Calculated properties

With r2SCAN+rVV10, we obtain for RaAcAgS3 (C2/m) an average Ag Bader charge of 0.36 e, an average Ra Bader charge of 1.51 e, an average Ac Bader charge of 2.05 e and an average S Bader charge of -1.31 e.